When interstitial Ga in Ga2Te3 (space group Cc) is calculated with r²SCAN+rVV10 with HSE06 band edges, the zero-phonon line (ZPL) for electron capture at q = +3 is 0.84 eV, the reorganization energy for electron capture by the q = +3 defect is 0.18 eV, the mean phonon energy of the q → q − 1 electron-capture transition with q = +3 is 14 meV, the Huang–Rhys factor S (lower bound, electron capture, q = +3) is 13.3, the classical electron capture barrier for charge state +3 is 0.59 eV and the luminescence band maximum for radiative capture of an electron by the defect with charge +3 is 0.65 eV.